Simulation summary

Compound  System  Theory  Remark  Result
the reaction Cu(dmap)2* → Cu(dmap)* + dmap* on Al-terminated θ-CuAl2(001) precovered with 2.7 CH3CH(CH2)CH3 per nm²  1.83 nm² cell, dmap: 1-dimethylamino-2-propoxide  rev-vdW-DF2  the surface itself rearranges; the layer rearranges into a higher form than its reference, and a lower one may exist; the search may have missed a lower arrangement of the layer  d$_{TS}$(Cu-O), breaking bond 2.57 Å; TS imaginary mode frequency with a frozen slab (absolute value) 27 cm-1; Bader charge on the adsorbate in the transition state (net) -2.05 e; ZPE(TS) − ZPE(reactant state) 0.00 eV
reaction Cu(dmap)2* + H* → Cu(dmap)* + Hdmap* on Al/Cu-terminated η2-CuAl(001) (axes b < c < a)  Hdmap: 1-dimethylamino-2-propanol, dmap: 1-dimethylamino-2-propoxide  rev-vdW-DF2  -  d$_{TS}$(Cu-O), breaking bond 2.47 Å; O-H separation at the saddle point for the nascent bond 1.29 Å; TS imaginary mode frequency with a frozen slab (absolute value) 1331 cm-1; Bader charge on the adsorbate in the transition state (net) -1.21 e; ZPE(TS) − ZPE(reactant state) -0.12 eV